{"formula": "a-HfO₂ (6.7 OH/nm²)", "case": "reaction [C4H9N]H* + Hf(NMe2)4 → [C4H9N]Hf(NMe2)3* + HNMe2 (Hf(NMe2)4 = tetrakis(dimethylamido)hafnium) at a full inhibitor layer of butylamine (bound by BuNH2 + OH* → C4H10N* + H2O; 4.2 per nm²), 1.19 nm² supercell, gas pressure 10 Pa", "xc": "transition-state theory on rev-vdW-DF2//r2SCAN+rVV10", "remark": "not checked against measurements; one patch of a glass that a learned potential made; with estimated vibrations", "lg(r_net / s⁻¹) per site, competing pathways excluded, T = 150 °C": -31.0, "lg(r_net / s⁻¹) per site, competing pathways excluded, T = 250 °C": -26.5, "lg(r_net / s⁻¹) per site, competing pathways excluded, T = 350 °C": -23.5}
{"formula": "a-SiO₂ (4.1 OH/nm²)", "case": "reaction MoF6 → MoF5* + F* at a full inhibitor layer of trimethoxy(propyl)silane (bound by Si(nPr)(OMe)3 + H* → SiC5H13O2* + CH4O; 2.8 per nm²), 1.45 nm² supercell, gas pressure 10 Pa", "xc": "transition-state theory on optB88-vdW//r2SCAN+rVV10", "remark": "not checked against measurements; an inhibitor lifts off the surface, over an unknown barrier; an unconfirmed saddle; includes a rearrangement of the surface; one patch of a glass that a learned potential made; the product can fall back, so it assumes a further step that takes 1 s; the slab has a lower form; with estimated vibrations", "lg(r_net / s⁻¹) per site, competing pathways excluded, T = 250 °C": -14.3, "lg(r_net / s⁻¹) per site, competing pathways excluded, T = 400 °C": -13.9, "lg(r_net / s⁻¹) per site, competing pathways excluded, T = 550 °C": -13.5}
{"formula": "a-Al₂O₃ (7.2 OH/nm²)", "case": "reaction O-H* + HfCl4 → O-HfCl3* + HCl at a full inhibitor layer of acetylacetone (enol) (bound by Hacac + OH* → C5H7O2* + H2O; 3.6 per nm²), 1.11 nm² supercell, gas pressure 10 Pa", "xc": "transition-state theory on optB88-vdW//r2SCAN+rVV10", "remark": "not checked against measurements; one patch of a glass that a learned potential made; the slab has a lower form; with estimated vibrations", "lg(r_net / s⁻¹) per site, competing pathways excluded, T = 150 °C": -14.5, "lg(r_net / s⁻¹) per site, competing pathways excluded, T = 250 °C": -9.3, "lg(r_net / s⁻¹) per site, competing pathways excluded, T = 350 °C": -5.9}
{"formula": "clean Mo(110) surface", "case": "reaction SiMe(NMe2)3 → C7H20N3Si* + H* (by C-H scission; SiMe(NMe2)3 = tris(dimethylamino)(methyl)silane), 1.12 nm² supercell, gas pressure 10 Pa", "xc": "transition-state theory on r2SCAN+rVV10", "remark": "this method missed its lab check on sticking probabilities; assumes that the H is carried off; with estimated vibrations", "lg(r_net / s⁻¹) per site, competing pathways excluded, T = 150 °C": 4.3, "lg(r_net / s⁻¹) per site, competing pathways excluded, T = 250 °C": 4.2, "lg(r_net / s⁻¹) per site, competing pathways excluded, T = 350 °C": 4.2, "lg(r_net / s⁻¹) per site, competing pathways excluded, T = 450 °C": 4.1}